Computed values

formula & case & method & number of Se lattice sites left unoccupied & number of W lattice sites left unoccupied & final count of defect atoms (interstitials + shifted atoms + antisites) & number of same-species replacements & final PKA displacement [Å] \\
\hline
WSe$_{2}$ & selenium recoil atom, 2H, 3-fold W-coordinated, 150 atoms at 0 K, r2SCAN+rVV10 cell, knock-on direction ~3° off [0001], 47° off a bond direction, 0.2 Å miss distance to the Se atom 3.3 Å downstream, E$_{PKA}$ = 42.8 eV, one trajectory & r2SCAN molecular dynamics & 0.00 & 1 & 1 & 0.00 & 0.0 \\